We ran CHGNet 0.3.0 (machine-learned potential) on Zr2InN [P63/mmc] (+0.5% uniaxial strain along [0001]) and found that its cell volume per atom is 18 Å³/atom. We ran PBEsol on Y3ScPt4Ag4 [Cm] (+2.4% uniaxial strain along [100]) and found that its density of states N(E) averaged over approximately EF ± 0.4 eV is 0.476 states/eV per atom, its strain energy per atom is 3.373 meV per atom and its σ (uniaxial, tension positive) is 2.257 GPa. We ran r²SCAN+D3(BJ)-ATM on C6H4Br2O2Se [Pc] (at 1 gigapascals) (remark: doubtful) and found that its reciprocal of the direction-averaged inverse hole effective mass is 4.391 mₑ. We ran rVV10 on C8H8BrNO2 [P21] (remark: doubtful) and found that its reciprocal of the direction-averaged inverse hole effective mass is 8.756 mₑ. We ran PBEsol on intermetallic Ru3Co3Ni [I4mm] ((001)-plane biaxial strain: -4.5%, cell clamped out of plane) and found that its mean NN distance is 2.424 angstrom, its minimum first-shell distance around Ru is 2.458 angstrom and its d_max from Ru to its first coordination shell is 2.625 angstrom. We ran LDA on C6H11NO5 [P1] (at 1 gigapascals) and found that its theoretical band gap is 4.5 eV. When Na2AgBiS4 (sodium silver bismuth sulfide) [P-42c] (P-4 ordering, 67% unlike pairs) is calculated with r²SCAN, the cell volume per atom is 27 Å³/atom. We ran r²SCAN+SOC on MnIrCoGe (manganese iridium cobalt germanide) [F-43m] and found that its magnetic moment is 1.3 μB per atom.